{"compound": "LaZn3Al", "space_group": "I4mm", "method": "PET-OMat-S (machine-learned potential)", "elastic tensor component C44 [GPa]": 42.14, "Poisson's ratio ν_H in the Hill approximation": 0.280, "longitudinal sound velocity v_l (polycrystalline) [km/s]": 4.347, "S-wave velocity of the polycrystalline material [km/s]": 2.402, "elastic Debye temperature θ_D [K]": 292.9}
{"compound": "MgHf2C", "space_group": "R3m", "system": "on the lattice of MgTi2C", "method": "DFT-r2SCAN", "elastic tensor component C44 [GPa]": -16.11}
{"compound": "BiTeF", "space_group": "P6_3mc, no. 186", "method": "PET-MAD-S 1.6+D3(BJ) (machine-learned potential)", "elastic tensor component C44 [GPa]": 3.40, "Poisson's ratio ν_H in the Hill approximation": 0.351}
{"compound": "Zn2Rh4TiGe", "space_group": "P4/mmm, no. 123", "method": "PET-MAD-S 1.6 (machine-learned potential)", "elastic tensor component C44 [GPa]": 81.18, "Poisson's ratio ν_H in the Hill approximation": 0.328, "longitudinal sound velocity v_l (polycrystalline) [km/s]": 5.235, "S-wave velocity of the polycrystalline material [km/s]": 2.651, "elastic Debye temperature θ_D [K]": 369.6}
{"compound": "WCu8", "space_group": "I4/mmm", "method": "PET-OMat-S (machine-learned potential)", "elastic tensor component C44 [GPa]": 97.87, "Poisson's ratio ν_H in the Hill approximation": 0.373, "longitudinal sound velocity v_l (polycrystalline) [km/s]": 4.610, "S-wave velocity of the polycrystalline material [km/s]": 2.076, "elastic Debye temperature θ_D [K]": 301.1}
{"compound": "BiCuCa", "space_group": "P4/nmm, no. 129", "method": "PET-OMat-S (machine-learned potential)", "elastic tensor component C44 [GPa]": 17.82, "Poisson's ratio ν_H in the Hill approximation": 0.293, "longitudinal sound velocity v_l (polycrystalline) [km/s]": 3.207, "S-wave velocity of the polycrystalline material [km/s]": 1.734, "elastic Debye temperature θ_D [K]": 197.2}
{"compound": "Sc2Ba2O5", "space_group": "P4/mmm, no. 123", "system": "pressure: 20 GPa", "method": "rigid-ion Morse (force field)", "elastic tensor component C44 [GPa]": 48.68, "Poisson's ratio ν_H in the Hill approximation": 0.355, "longitudinal sound velocity v_l (polycrystalline) [km/s]": 7.053, "S-wave velocity of the polycrystalline material [km/s]": 3.346, "elastic Debye temperature θ_D [K]": 466.1}
{"compound": "Ni4PdSr", "space_group": "P-6m2, no. 187", "method": "PET-OMat-S (machine-learned potential)", "elastic tensor component C44 [GPa]": 57.86, "Poisson's ratio ν_H in the Hill approximation": 0.295, "longitudinal sound velocity v_l (polycrystalline) [km/s]": 4.801, "S-wave velocity of the polycrystalline material [km/s]": 2.587, "elastic Debye temperature θ_D [K]": 345.4}
{"compound": "Os2LaGe2", "space_group": "I4/mmm, no. 139", "method": "MACE-MPA-0 (machine-learned potential)", "elastic tensor component C44 [GPa]": 64.41, "Poisson's ratio ν_H in the Hill approximation": 0.271, "longitudinal sound velocity v_l (polycrystalline) [km/s]": 4.237, "S-wave velocity of the polycrystalline material [km/s]": 2.374, "elastic Debye temperature θ_D [K]": 292.9}
{"compound": "Ag4Sr", "space_group": "I4/mmm, no. 139", "method": "PET-MAD-S 1.6 (machine-learned potential)", "elastic tensor component C44 [GPa]": 19.43, "Poisson's ratio ν_H in the Hill approximation": 0.383, "longitudinal sound velocity v_l (polycrystalline) [km/s]": 3.159, "S-wave velocity of the polycrystalline material [km/s]": 1.377, "elastic Debye temperature θ_D [K]": 162.7}
{"compound": "FeIr8", "space_group": "I4/mmm, no. 139", "method": "PET-OMat-S (machine-learned potential)", "elastic tensor component C44 [GPa]": 246.3, "Poisson's ratio ν_H in the Hill approximation": 0.185, "longitudinal sound velocity v_l (polycrystalline) [km/s]": 5.056, "S-wave velocity of the polycrystalline material [km/s]": 3.145, "elastic Debye temperature θ_D [K]": 426.9}
{"compound": "IrNiCsCl6", "space_group": "P312, no. 149", "method": "SevenNet-l3i5+D3(BJ) (machine-learned potential)", "elastic tensor component C44 [GPa]": 6.61, "Poisson's ratio ν_H in the Hill approximation": 0.334, "longitudinal sound velocity v_l (polycrystalline) [km/s]": 3.028, "S-wave velocity of the polycrystalline material [km/s]": 1.510, "elastic Debye temperature θ_D [K]": 166.2}